Computed values

Cl6PdSr [F-43m]
functional: r2SCAN+rVV10
net magnetization: 0.00 μB per atom

SeSiZr [P4/nmm], wavelength: 633, thickness: 10
functional: PBEsol, for the best-conducting or the mean polarisation
lowest plasmon excitation energy (polarization-averaged or polarized along the best-conducting direction): 19.32 eV